First-principles data

formula & symmetry & system & method & remark & result \\
\hline
polar orthorhombic (Pca21) Hf0.5Zr0.5O2 with Ga on 12.5% of the cation sites and Ta on 12.5% of the cation sites & - & stress-free, one quasi-random Hf12Zr12Ga4Ta4O64 cell, uniform polarization reversal with the polar and spacer layers swapping roles & r2SCAN+rVV10 & not checked against measurements; another path to the same state is lower & barrier height for polarization switching 33.2 meV per formula unit \\
pristine Mo(110) & - & reacted Mo(C6H6)2 (split into C12H11Mo (on Mo) and H (on Mo)), surface concentration Γ = 0.89 nm⁻² & r2SCAN on r2SCAN+rVV10 geometries & other products may be lower & adsorbate-modified work function 3.29 eV \\
reaction TiCp(NH)Cl* → TiCp(NH)* + Cl* on N/Ti-terminated TiN(100) & - & - & rev-vdW-DF2 & this method puts whole depositions too far uphill & energy of reaction with all species adsorbed separately 0.87 eV \\
α-cristobalite SiO2(101) with 2.4 OSiMe3 and 2.4 OH per nm² & - & etch step (*O)Si(CH3)3 + HCl(g) + H2O(g) → (*O)SiCl(CH3)2 + CH4(g) + H2O(g) (HCl replacing CH3, with H2O as the proton's relay), 1.63 nm² cell & ωB97M-V//r2SCAN+rVV10 with a CCSD(T) cluster correction & r2SCAN+rVV10 missed its lab check on barriers; a higher saddle may lie on the way & forward activation barrier starting from the adsorbed reactant 2.60 eV; TS energy relative to separated reactants 1.49 eV; reverse activation barrier relative to the adsorbed products 3.23 eV \\
reaction of the F⁻ anion with GeF3–SiH3 (model compound for SiGe) that cleaves the Ge–Si linkage in water & - & associative pathway, 3 additional explicit waters, etchant concentration 1 mol/L & ωB97M-V/SMD//B3LYP-D4 & this method missed its lab check & Eel(reactant complex) − Eel(separated reactants) -20.7 kJ mol⁻¹; electronic energy of intermediate 1 (adduct) referenced to the infinitely separated reactants -86.1 kJ mol⁻¹; Eel(TS2, Ge–O forming) − Eel(separated reactants) -77.4 kJ mol⁻¹; electronic energy of the addition intermediate Int2 relative to the separated-reactant asymptote -82.4 kJ mol⁻¹; electronic energy of the third transition state relative to the separated reactants (Ge-Si breaks and 2 H transfers) 77.0 kJ/mol; electronic energy change from the isolated reactants to the product complex -102.3 kJ mol⁻¹ \\
amorphous InGa3Zn2O8 with an amorphous HfO2 overlayer & - & Hf atom (bonded to 6 O at 2.02 to 2.29 Å; 2.2 Å from the defect's centre; 5.0 Å into the amorphous HfO2 from the interface) at an O vacancy (charge +2; 5.8 Å into the amorphous HfO2 from the interface) in a stack & hybrid DFT (HSE06) & one small model of the interface & IAO partial charge on Hf in the ground state 1.54 e \\
a-SiN:H with 20 at.% H (Si44N62H26 model) & - & reaction Si-N + H2O → Si-OH + H-N of one molecule with one Si-N bond, one typical bond, r = 1.8 Å, θ(Si–N–Si) = 113°/140° to it, nearest neighbors of attacked Si: 4 N, of leaving N: 3 Si & r2SCAN on r2SCAN+rVV10 geometries & barely checked against measurements; the glass is a bond-switching model; probably about 0.2 eV too low, to judge by coupled cluster on molecules; the attacked bond doesn't fully break; includes a lasting rearrangement of the glass & barrier height ΔE‡ relative to the infinitely separated molecule and glass 2.14 eV \\
the gas-phase dissociative ionization e⁻ + RuCl(OH) → Ru(OH)⁺ + Cl + 2 e⁻ & - & - & PBE0-D3(BJ)//ωB97X-D3(BJ) & not checked against measurements & 0 K thermochemical threshold energy 11.87 eV \\
Hf0.5Zr0.5O2:(Ta,N) in the polar Pca2₁ phase, 6.25% cation-site Ta and 3.12% anion-site N & - & relaxed lattice parameters and positions (zero stress), one Hf15Zr15Ta2O62N2 SQS, no configurational averaging & hybrid DFT (HSE06) & not checked against measurements & mean optical dielectric constant 4.70 \\
non-crystalline In–Ga–Zn oxide with [In]:[Ga]:[Zn] = 2:1:1 & - & In atom (bonded to 5 O at 2.03 to 2.47 Å), no defects, quench #1 & r2SCAN with semicore states & such values missed their lab check, which had only other elements; a learned potential made the glass & ¹¹⁵In C_Q -343 MHz \\
diamond cubic elemental silicon & Fd-3m, No. 227 & Zn–F defect pair (Zn_Si–F_i), charge 0, spin 1/2, about Cs symmetry, nucleus: Zn with 1 F at 2.07 Å and 3 Si at 2.32 to 2.51 Å, part of the defect, 2.51 Å from the atom with the most spin & r2SCAN on HSE06 geometries & the isotropic part lacks core polarization & ⁶⁷Zn Fermi contact parameter a -22.8 MHz; axial hyperfine parameter b(⁶⁷Zn) (where A∥ = a + 2b) 10.7 MHz \\
monoclinic HfO2 & P21/c & interstitial Ru, net spin 1 μB at charge +3 and 2 μB at charge +2 & DFT (r2SCAN) & a lower electronic state was found; the spin is unsure; the host also self-traps holes; such barriers missed their lab check, and real ones can be far lower & ΔEb for hole capture, q = +2 (classical, from potential energy curves along the configuration coordinate) 0.00 eV; Eb (Marcus), hole capture, q = +2 0.03 eV \\
4H-carborundum & - & vacancy-mediated As diffusion on the Si sublattice, path: the lowest for long-range travel within one plane, charge -2 & DFT (r2SCAN) & a rival form or path lies close; the supercell may bias an open shell's anisotropy; not checked against measurements & dE_m/dε for in-plane biaxial strain, (001) plane (ε > 0 in tension) -21 meV/%; lowest (signed) strain coefficient of the migration energy among orientations, under uniaxial tension along [100] -42 meV/%; (∂Em/∂ε)_max over orientations, uniaxial stress along [100], tension positive 56 meV/% \\
gas-phase reaction Mo(OtBu)6 → Mo(OH)(OtBu)5 + Me2C=CH2 & - & - & PBE0-D3(BJ) & - & imaginary frequency of the transition state (absolute value) 544 1/cm; breaking C-H bond length in the transition state 1.177 angstrom; breaking O-C bond length in the transition state 2.625 angstrom; interatomic distance between oxygen and hydrogen in the transition state, for the bond that forms 1.650 angstrom \\
cubic boron monoarsenide & F-43m, No. 216 & Sn replacing B, μi = μi(pure element) for every species & hybrid DFT (HSE06) & not checked against measurements & midgap formation energy 3.65 eV; energetically most favorable charge state, Fermi level halfway between VBM and CBM 1 e; charge-state +1 formation energy (EF at the VB maximum) 2.74 eV \\
low-density amorphous InGaZnO4 (5.53 g/cm³) & - & O atom (neighbours Zn at 2.04 Å (which has 5 O), Zn at 2.06 Å (4 O), In at 2.07 Å (5 O), In at 2.10 Å (5 O)), defect-free quenched configuration #3, spectral broadening 1 eV, measured ZnO peak used as the energy calibration standard & LAK with a full core hole on r2SCAN geometries & not checked against measurements; a learned potential made the glass & O K-edge XANES peak height (absolute cross section, peak 1 of 4) 0.83 Mb; O K-edge XANES peak height (absolute cross section, 2nd of 4 peaks) 0.80 Mb; σ_peak (O K-edge XAS, peak 3 of 4) 0.87 Mb; absolute height of the 4th of 4 oxygen K-edge XAS peaks 0.33 Mb \\
cubic yttrium(III) oxide & Ia-3, No. 206 & N in an interstitial position & r2SCAN with HSE06 band edges & a lower state may be missing; a further charge may be stable & q_max (stable charge states) 3 e \\
ordered Si0.5Ge0.5 & F-43m, No. 216 & recoiling Si atom, PKA bonded to 4 Ge, 144-atom supercell, T = 0 K, recoil about 3° off [111] and 3° from the direction to a bonded neighbor, impact parameter 0.1 Å with the Ge atom 2.4 Å ahead & r2SCAN molecular dynamics & - & max. PKA displacement (E_PKA = 17.2 eV) 2.62 angstrom \\
free-standing rs-MgO(100) (bulk space group Fm-3m, thickness of 8 cation layers) & - & cell: 2×2, cell area: 35 Å², H2O uptake: 5 per face per cell & r2SCAN+rVV10 & not checked against measurements & surface stress f along the 5.92 Å cell axis (f > 0 for tension) 0.83 N/m; surface stress perpendicular to the 5.92 Å cell edge (tensile positive) 0.83 N/m; shear surface stress along the 5.92 Å cell edge (absolute value) 0.16 N/m \\
displacement of 2 H2O from [InF3(H2O)4] by F⁻ to yield [InF4(H2O)2]⁻ in water & - & - & r2SCAN-D4/SMD//B3LYP-D4 with no outer waters & the same calculation in ωB97M-V/SMD missed its lab check; the method's mean absolute error on like measurements is 8.8 log units & base-10 logarithm of the binding constant K at 25 °C 17.6 \\
the gas-phase dissociative electron attachment e⁻ + InF3(NHMe2) → InF2(NHMe2) + F⁻ & - & - & PBE0-D3(BJ)//ωB97X-D3(BJ) & not checked against measurements & 0 K thermochemical threshold energy 1.45 eV \\
short-circuited Rh(001)/PbTiO3(001)/Rh(001) capacitor with a tetragonal P4mm film & - & 17 cation planes thick, ending in TiO2, fcc Rh strained to fit the film, abrupt single-domain model & PBEsol on r2SCAN+rVV10 geometries & the same calculation in HSE06 missed its lab check; carriers spilled into the film in r2SCAN+rVV10, so barriers and fields reflect a pinned band edge, not the interface & conduction-band offset from the electrode Fermi level (P away from the interface) 0.49 eV; Φn (P pointing toward the interface) -0.34 eV; Schottky barrier for holes ΦBp (P away from the contact) 1.15 eV; hole barrier Φh at the interface with positive bound polarization charge 1.98 eV \\
interstitial O at the 52.2° Σ75 asymmetric GB in bcc W with (3 -4 0)/(2 -11 10) planes & - & site at rank 2 of 117 in descending stability according to a machine-learned interatomic potential, solute atoms per area 0.66 nm⁻² & r2SCAN + Landauer transport & this method missed its lab check on pure metals' clean boundaries & impurity-induced excess boundary resistance (resistance × area) 0.015 fΩ m²; resistance–area product (RA) 1.64 fΩ m²; average electron reflection coefficient, incident from the (3 -4 0) grain 57.0 %; average electron reflection coefficient, incident from the (2 -11 10) grain 57.4 %; Landauer–Büttiker conductance per unit area 0.3488 ×10¹⁵ S/m² \\
aqueous Ge-Si scission with HF2⁻ as the etching species (GeH(SiH3)(OH)-SiH3 cluster for SiGe) & - & 3 additional explicit water molecules, 1 M etchant, direct pathway without adduct formation & r2SCAN-D4/SMD//B3LYP-D4 & this method missed its lab check & reactant-complex free energy at 25 °C, referenced to the free reactants 13.3 kJ mol⁻¹; ΔG‡ relative to separated reactants (Ge-F forming, Ge-Si breaking, H transfer, 25 °C) 134.3 kJ mol⁻¹; G(product complex) − G(separated reactants) at 25 °C -7.5 kJ mol⁻¹ \\